Formula	Space group	Case	Method	Result
calcium magnesium dioxide	R-3m	-	r2SCAN+rVV10	density 3.51 g/cm³; energy above competing phases 92 meV/atom; cohesive energy 5.49 eV/atom
LaGeS3	P21/c	-	r2SCAN+rVV10	density 4.33 g/cm³; energy above competing phases 24 meV/atom; cohesive energy 4.98 eV/atom
Li18Ta17TcO36	Cm	non-spin-polarized	DFT-r2SCAN	density 9.41 g/cm³; cohesive energy 6.31 eV/atom
Cu2CdGeTeS3	Cm	-	DFT-r2SCAN	density 5.11 g/cm³; energy above competing phases 41 meV/atom; cohesive energy 3.40 eV/atom